DFT results

1. rhombohedral Ca2TiRh3 (R-3m, #166): PET-OMat-S (machine-learned potential) (remark: without LO-TO splitting) top zone-centre optical mode 236 cm-1
2. tetragonal LaGaOSe2 (P4/nmm, #129): PBEsol calculated Eg^dir 0.742 eV
3. Au2CdGeSe4 (Amm2): PBEsol average volume per atom 25.8 A^3/atom
4. orthorhombic Ba2SrAu3In9 (Fmm2, #42): HSE06 (remark: doubtful: it includes the strain energy of another functional's geometry) formation enthalpy -0.53 eV atom⁻¹
5. trigonal AlBNP (P3m1, #156): HSE06 calculated Eg 0.00 eV
6. orthorhombic Ga4BSbAs4 (Imm2, #44): evGW0@r2SCAN calculated Eg^dir 0.758 eV
7. monoclinic Fe7Ni (P2/m, #10): MACE-MPA-0 (machine-learned potential) shear modulus (VRH average) 84.40 GPa, Young's modulus (Voigt–Reuss–Hill average) 221.0 GPa, νH 0.309, polycrystalline longitudinal sound velocity 6.226 km s⁻¹, aggregate shear-wave velocity VS 3.272 km s⁻¹, Debye characteristic temperature from elastic data 478.0 K
8. Ti2ZnN MAX phase, +1.12% shear deformation between [0001] and [11-20]: PBEsol density of states within about 0.2 eV of the Fermi energy 0.537 states/eV per atom, energy relative to the unstrained structure 0.450 meV per atom, τ 0.994 GPa
9. cubic LaCu7O12 (Im-3, #204): r2SCAN average volume per atom 9.7 A^3/atom
10. tetragonal Pb3V2O7 (I4/mmm, #139): r2SCAN calculated Eg 0.00 eV
11. DyPdAl2 (Cmcm): r2SCAN density of states within about 0.2 eV of the Fermi energy 0.950 states/eV per atom, spin polarization P close to the Fermi level -62.16 %, maximum local spin moment 4.798 μB
12. orthorhombic chromium(II) selenide (CrSe) (Cmcm, #63): PBEsol formation enthalpy -0.25 eV atom⁻¹